DFT results

When SnMoS2Se2 (Pm, monoclinic) (at 8 gigapascals) is calculated with rVV10, the density of states within about 0.2 eV of the Fermi level is 0.475 states/eV per atom.

We ran r2SCAN+rVV10 on NbHf2TaSi4 (Pmmm, orthorhombic) and found that its density of states within about 0.2 eV of the Fermi level is 0.419 states/eV per atom.